Computed values

| formula | symmetry | theory | result |
|---|---|---|---|
| NbTe4Br | C2/c | HSE06 | calculated smallest direct gap 0.84 eV |
| CaHgSn₂As₄ | I4̄ | G0W0 with spin-orbit coupling | calculated energy band gap 0.31 eV |